| Crystal | Symmetry | System | Theory | Remark | Result |
|---|---|---|---|---|---|
| ordered WS<sub>0.5</sub>Te<sub>1.5</sub> | P-3m1, #164 | Mo substitutional on W (next to 6 Te), 1 in every 12 substituted | r2SCAN+rVV10 | - | lattice constant a 3.439 Å; cell length c 27.68 Å; doped-site bond distance d<sub>avg</sub>, averaged over the 6 nearest neighbours 2.702 Å; per-atom volume change ΔV/V<sub>0</sub> 0.064 % |
| AgLaCs<sub>2</sub>I<sub>6</sub>(10-10) surface | P-3m1, #164 | 14.5-Å-thick slab | PBEsol+D3 | doubtful: it includes the strain energy of another functional's geometry | surface energy 0.2 J m⁻² |